Computed values

At the transition-state theory on r²SCAN+rVV10 level, the reaction O-H* + HfCp2Me2 → O-Hf(C5H5)2Me* + CH4 (HfCp2Me2 = bis(cyclopentadienyl)dimethylhafnium) at a full inhibitor layer of (dimethylamino)trimethylsilane (bound by SiMe3(NMe2) + H* → SiC3H9* + C2H7N; 2.8 per nm²) on a-SiO2 with a surface OH coverage of 4.1 per nm² (1.45 nm² supercell, gas pressure 10 Pa) (remark: not checked against measurements; an upper limit; from a constrained structure, not a true saddle; one patch of a glass that a learned potential made; the final products' energy is unknown; the slab has a lower form; the true top may be higher; with estimated vibrations) shows a log10 of the net rate per site in s⁻¹ at 150 °C, for this reaction in the absence of competing ones of -25.2, a log10 of the net rate per site in s⁻¹ at 250 °C, for this reaction in the absence of competing ones of -20.7 and a log10 of the net rate per site in s⁻¹ at 350 °C, for this reaction in the absence of competing ones of -17.7.